First-principles data

cubic MgAgSn (No. 216) by PET-OMat-S (machine-learned potential) -> volume 23.5 Å³/atom